Computed values

Task: estimate the rev-vdW-DF2 result for splitting of chemisorbed AlH(CH2CHCH2) into adsorbed Al(CH2CHCH2) and a hydrogen adatom on Al-terminated NiAl(100).
Answer: Al-H distance in the transition state (breaking bond) 2.94 Å, magnitude of the transition state's imaginary frequency (rigid slab) 456 cm-1, net Bader charge on the adsorbate in the transition state -1.81 e and zero-point correction to the forward barrier -0.07 eV